## SnO2 in P42/nmc, at 2 GPa
PET-MAD-S 1.6 (machine-learned potential) results
lowest q = 0 optical phonon frequency ν_opt (minus sign if imaginary): -73.21 cm⁻¹

## HfZr3Se8 in P-4m2, at 2 GPa
PET-MAD-S 1.6 (machine-learned potential) results
V/N: 23.8 A^3/atom